Simulation summary

monoclinic Ag3F7Mg in No. 12 was studied in r²SCAN, where its Curie Weiss temperature equals -55 K. cubic MoNb2Ru in No. 225 was studied in r²SCAN, where its volume equals 16.2 Å³ per atom.